Al2 As2 B1 Sb1 [Imm2] / PBEsol / static permittivity 13
Cd4S3Se [R3m] / PBE (remark: doubtful) / static permittivity 11
O2 Pb1 S1 Ti1 [P4mm] / PBE (remark: doubtful) / static permittivity 102
titanium nitride fluoride (TiNF) [F-43m] / PBEsol / static permittivity 130
ScGaN2 [R-3m] / PBE / static permittivity 53
fluorite-type silica / PBEsol / static permittivity 35; vs experimental value: SiO2 (amorphous, fused quartz): static permittivity 3.78 (at 1 kHz)
C2 Hf1 Si1 [R3m], +1.5% uniaxial deformation along [1-100], cell otherwise fixed / PBE / static permittivity 17
beryllium carbide (Be<sub>2</sub>C) [Fm-3m], uniaxial strain ∥ [110]: +1.5% / PBEsol / static permittivity 15
elpasolite CLYC [Fm-3m], uniaxial strain ∥ [001]: -0.8% / PBE / static permittivity 14
HfTiO4 [I41/amd] / PBEsol / static permittivity 24; vs experimental value: HfTiO4 (Pbcn): static permittivity 33.3 (ceramic, quenched (high) form)
Lu1 Na1 S1 Se1 [I4<sub>1</sub>md], uniaxial strain ∥ [110]: +1% / PBE / static permittivity 24
antifluorite sodium oxide, +2.4% uniaxial deformation along [111], cell otherwise fixed / LDA / static permittivity 7; vs experimental value: unstrained Na2O (Fm-3m): static permittivity 15 (at 450 MHz)
NaCl-type sodium bromide, -3.6% biaxial strain in (001), no Poisson relaxation / PBEsol / static permittivity 6; vs experimental value: unstrained NaBr (Fm-3m): static permittivity 5.99 (bulk)
Mg<sub>5</sub>Zn<sub>2</sub>O<sub>7</sub> (magnesium zinc oxide) [C2/m], uniaxial strain ∥ [010]: +4.5% / r²SCAN / static permittivity 18
Ba1 K1 Nb1 O6 Zr1 [F-43m], -0.8% isotropic strain within the (001) plane / PBEsol / static permittivity 133
chalcopyrite NaPN<sub>2</sub>, -1.6% isotropic strain within the (001) plane / PBEsol / static permittivity 9